{"compound": "CuCoF8", "space_group": "C2/c", "method": "r2SCAN", "largest atomic moment [μB]": 1.18, "magnetisation [T]": 0.20, "lead of parallel spins over the best other order [meV per magnetic atom]": 2}
{"compound": "LiBa2Al(BF4)2F6", "space_group": "R3", "method": "r2SCAN", "bulk modulus [GPa]": 48}
{"compound": "YMnCoSi2", "space_group": "I-4m2", "system": "double counting: fixed, kelvin: 600", "method": "r²SCAN+DMFT at 600 K with a fixed double counting", "magnetic ions' share of the states at the poorer edge of the gap by DMFT, taken as 0 if there is no gap or a wide band sets it [%]": 0.00}
{"compound": "Ag2ZnPtS4", "space_group": "P1", "method": "r²SCAN+rVV10", "formation energy [eV/atom]": -0.31}
{"compound": "BaAl2ZrO6", "space_group": "I4/mmm", "method": "r2SCAN", "volume [Å³/atom]": 10.6}
{"compound": "LiSi3BO8", "space_group": "P1", "method": "r2SCAN", "net magnetic moment [μB/atom]": 0.00}
{"compound": "Fe3Co3Ga2 (1 0 0)", "space_group": "Pmmm", "method": "r2SCAN", "surface energy [J/m2]": 2.15}
{"compound": "CrMoO4", "space_group": "I4_1md", "method": "r²SCAN+U", "density [g/cm³]": 5.53}